Task: estimate the r2SCAN+U result for Ni1 O6 Rh1 Te1 in P42nm, No. 102.
Answer: site moments (Ni) 1.71 μB and site moments (Rh) 0.52 μB

Q: What does r2SCAN+U give for CuZnMo2O8 in P1?
A: The mean Bader basin volume (Cu) is 9.1 Å³, the mean Bader basin volume (Zn) is 9.7 Å³, the mean Bader basin volume (Mo) is 11.0 Å³ and the mean Bader basin volume (O) is 16.2 Å³.